Q: What does r²SCAN ΔSCF on r²SCAN+rVV10 geometries give for a surface Ir atom (bonded to 9 Ir, and to N of the adsorbate; 0.2 Å above the adsorbate-free surface's top heavy atom; one of 2 alike) beside intact adsorbed HfCp(NMe2)3 on adsorbate-free Ir(111) (coverage 0.98 per nm²) (remark: its lab check passed, but had no case like this; partly dissociated, with a bond stretched by over 18%)?
A: The core-level Ir 4f7/2 binding energy (from the Fermi level, calibrated to one measured line) is 60.67 eV, the core-level Ir 4f7/2 binding-energy shift (relative to the substrate's own line) is -0.13 eV, the initial-state part of the Ir 4f7/2 shift (relative to the substrate's own line) is -0.24 eV and the final-state (screening) part of the Ir 4f7/2 shift (relative to the substrate's own line) is 0.11 eV.